{"formula": "one additional Ar atom incorporated in an amorphous Ta4N5 matrix", "case": "in one cell, at the most stable site, with nearby atoms Ta 2.64, N 2.76, Ta 2.95, N 2.96, N 3.03, N 3.03, Ta 3.23, Ta 3.37 Å away", "xc": "r2SCAN", "remark": "a most stable site has a host atom moved to another place, and a lower one may have been missed; a learned potential made the glass", "Ar Bader charge [e]": -0.06, "approximate partial atomic volume of argon [Å³]": 19.3, "maximum atomic displacement in the host (occurring for N) [Å]": 2.84}
{"formula": "palladium", "sg": "Fm-3m", "case": "argon in an interstitial position, non-ground-state site, Ar occupying an Pd site and displacing its Pd, CN 13 (Pd), host Pd off lattice sites, d = 0.06 Å to nearest ideal Pd site", "xc": "r2SCAN", "remark": "run without spin, though r2SCAN would give the crystal moments", "Bader charge on Ar [e]": -0.06, "V_Bader(Ar) [Å³]": 15.3}
{"formula": "OsAl", "sg": "Pm-3m", "case": "Ar trapped at a vacancy of Al, Ar next to 7 Al and 4 Os, one Os atom moved from its own site to a site of Al", "xc": "r2SCAN", "Bader charge on Ar [e]": -0.30, "V_Bader(Ar) [Å³]": 14.9}
{"formula": "amorphous Na2Si2O5", "case": "one Ar atom, at one cell's bottleneck, in a ring of 2 Na, 4 Si and 6 O atoms, centred 2.14 Å from the nearest atom of the undisturbed glass, closest contact Ar to O 2.58 Å, at the transition state", "xc": "r2SCAN+rVV10", "remark": "a learned potential made the glass", "Ar Bader charge [e]": -0.03, "Δr_max of the host atoms [Å]": 0.50, "strain energy stored in the glass [eV]": 0.74}
{"formula": "Ni2Si", "sg": "Pnma", "case": "Ar trapped at a vacancy of Si, Ar next to 10 Ni and 2 Si", "xc": "r2SCAN", "Bader charge on Ar [e]": -0.18, "V_Bader(Ar) [Å³]": 13.5}
{"formula": "TiSi2O6 in non-crystalline form", "case": "one Ar atom, at one cell's bottleneck, in a ring of 2 Ti, 4 Si and 6 O atoms, centred 1.86 Å from the nearest atom of the undisturbed glass, closest contact Ar to O 2.66 Å, at the transition state", "xc": "r2SCAN+rVV10", "remark": "a learned potential made the glass", "Ar Bader charge [e]": -0.02, "Δr_max of the host atoms [Å]": 0.84, "strain energy stored in the glass [eV]": 0.52}
{"formula": "platinum dialuminide", "sg": "Fm-3m", "case": "Ar bound to the Pt vacancy, nearest neighbors of Ar: 8 Al", "xc": "r2SCAN", "Bader charge on Ar [e]": -0.20, "V_Bader(Ar) [Å³]": 23.6}